compound & symmetry & system & method & remark & result \\
\hline
SiF$_2$ on the bare cobalt (0001) surface & - & adsorbed as the whole molecule, 1.19 per square nanometre & vdW-DF2 & - & minimum Si-Co distance between adsorbate Si and surface Co 2.30 Å \\
F/Al(100) with 9.4 F atoms nm⁻² adsorbed on the originally clean surface & - & removal of one surface atom as AlF(g), in-plane supercell area: 1.27 nm2 & RPBE//r²SCAN+rVV10 & not checked against measurements; a rebuilt layer, which a real surface needn't reach; an upper bound & minimum removal energy over the sites sampled, any ligands coming from the surface 1.98 eV \\
chain-C6 adsorbed on Al-terminated θ-CuAl2(001) & - & chain-C6: a chain of bare carbon atoms & rev-vdW-DF2 & - & nearest surface Al distance from adsorbate C 1.95 Å; maximum C-C bond length within the adsorbate 1.38 Å \\
4H-SiC(0001), with one H on each top Si atom, after adsorbing 2.0 O per nm² & - & removal of one surface atom as SiO(g), in-plane supercell area: 0.98 nm2 & rev-vdW-DF2//r²SCAN+rVV10 & not checked against measurements; a rebuilt layer, which a real surface needn't reach; an upper bound; on the hexagonally stacked one of this polytype's two terraces & minimum removal energy over the sites sampled, any ligands coming from the surface 6.58 eV \\
atomic O on the Ni-terminated δ-Ni2Si(100) surface & - & axes b < a < c, the most weakly bound atom of an adsorbed layer of 9.6 O atoms/nm² (5 per cell), with the others left on the surface, most stable site & rev-vdW-DF2 & metastable, as a structure with another adatom moved lies lower & O z-coordinate relative to the top atoms of the clean slab (positive towards vacuum) 0.71 Å; r(O–nearest Si) 1.61 Å; r(O–nearest Ni) 1.86 Å; distance between O and its nearest O neighbour in the adsorbed layer 2.62 Å; O Bader charge -1.23 e \\
MoO2Cl2 adsorbed on Si(100)-(2×1), with one Cl on each dimer atom & - & coverage 0.85 per nm², intact & r²SCAN+rVV10 & not checked against measurements; at best metastable, as a reacted form is lower in r2SCAN+rVV10 & adsorbate binding energy E$_b$ (more negative = stronger binding) -0.31 eV \\
rhodium (Rh) & No. 225 & Ta$_\text{Rh}$ defect & GGA-PBEsol & this method missed its lab check & trace of the relaxation volume tensor 3.5 Å^3; rate of change of formation energy with (111) in-plane biaxial tensile strain -96 meV/%; dE_f/dε (uniaxial stress ∥ [100], tensile ε > 0) -25 meV/% \\
gaseous HCOOH & - & - & ωB97X-D3(BJ) & - & magnitude of the dipole moment 1.52 D \\
β-Si3N4 & P63/m & interstitial Ta, charge +2, spin 3/2, about S6 symmetry, nucleus: N with 3 Si at 1.70 to 1.74 Å, 4.47 Å from the atom with the most spin, mean of 6 alike & r²SCAN on HSE06 geometries & in a test radical the isotropic part was over 25% off the all-electron value & ¹⁴N Fermi contact hyperfine constant 0.61 MHz; ¹⁴N anisotropic hyperfine constant b (A∥ = a + 2b) 0.12 MHz \\
rutile TiO2 with 4 Mg for Ti and 8 Ta for Ti in 12 formula units & - & lowest arrangement found, stress-free, space group P42/mnm, the ideal rutile cell's axes a ≤ b & DFT-LDA & the same calculation in r2SCAN+rVV10 missed its lab check; undoped rutile TiO2 comes out much too soft & soft-mode frequency along the a axis 219 cm⁻¹; polar soft-mode frequency ω$_{SM}$ along b 219 cm⁻¹; soft TO mode frequency for E ∥ c 297 cm⁻¹; soft-mode fraction of the ionic dielectric constant along a 0.74; fractional soft-mode contribution to ε$_{ion}$ along b 0.74; fractional soft-mode contribution to ε$_{ion}$ along c 0.91 \\
In-Ga-Zn oxide (amorphous, 1:2:1 metal atomic ratio) & - & O atom (bonded to 2 In and 2 Zn; 3.59 Å from the defect) at interstitial H (charge -1; as H on metal; nearest metals Zn at 1.8 Å, In at 1.9 Å, Zn at 2.8 Å, Ga at 3.0 Å and Zn at 3.2 Å) & r²SCAN & not checked against measurements; a learned potential made the glass; usually not the lowest form at this charge; includes a lasting rearrangement of the glass; without the cell's charged background, about 0.2 eV higher per unit of positive charge; with the core hole its sign may differ & initial-state contribution to the O 1s binding energy shift from the average over O atoms in the defect-free film -0.04 eV; initial-state contribution to the O 1s binding energy shift, referenced to the same atom with no defect present -0.10 eV \\
free-standing (111) slab of monoclinic (P21/c) ZrO$_2$ with 5 cation layers & - & 4 O removed per 49 Å² of each surface, with 2 F added in place of each & one-shot HSE06 on r²SCAN+rVV10 orbitals and geometries & this method missed its lab check; the k-mesh can miss a band edge & ionisation energy I from bulk E$_v$ (mean of top and bottom faces) 10.50 eV \\
gaseous TaMe5 & - & name: pentamethyltantalum & binary-encounter-Bethe (BEB) theory on Hartree-Fock orbitals with an ωB97M-V threshold & not checked against measurements; Hartree-Fock's electronic state may differ from DFT's & total EI cross section (70 eV) 20.6 Å²; total EI cross section (100 eV) 19.8 Å²; total EI cross section (200 eV) 15.5 Å²; total EI cross section (500 eV) 8.95 Å²; total EI cross section (1000 eV) 5.40 Å² \\
amorphous SiO$_2$ with 4.1 OH/nm² & - & reaction Ru(tmm)(CO)3 → Ru(tmm)(CO)2* + CO (Ru(tmm)(CO)3 = tricarbonyl(trimethylenemethane)ruthenium) at a full inhibitor layer of (dimethylamino)trimethylsilane (bound by SiMe3(NMe2) + H* → SiC3H9* + C2H7N; 2.8 per nm²), 1.45 nm² periodic slab model & rev-vdW-DF2//r²SCAN+rVV10 & not checked against measurements; from a constrained structure, not a true saddle; one patch of a glass that a learned potential made; the slab has a lower form & ΔE$_{TS}$ (vs. separated reactants) 3.12 eV; activation energy from the adsorbed state 3.58 eV; inhibitor-induced shift in transition-state energy (inhibited minus uninhibited surface, each at its best site) 2.03 eV \\
an N dangling bond (backed by two Si) near the interface of SiO2 on Si3N4 (model 2) & - & 1.2 Å into the amorphous Si3N4 from interface 2, Fermi level at the VBM of amorphous Si3N4, against H2 molecules & HSE & one site in one model; not checked against measurements & defect formation energy with the hydrogen-passivated site as the starting structure, charge +1 2.67 eV; defect formation energy with the hydrogen-passivated site as the starting structure, charge 0 2.78 eV; defect formation energy with the hydrogen-passivated site as the starting structure, charge -1 4.33 eV \\
amorphous AlF$_3$ & - & reaction Al* + 3 F* + PMe3(g) → Al vacancy + AlF3(PMe3)(g) at a top Al atom (originally bonded to 5 F), in-plane supercell area: 1.39 nm2 & ωB97M-V//r²SCAN+rVV10 & not checked against measurements; one site of one small amorphous model & energy change of the overall reaction per etched atom 2.67 eV \\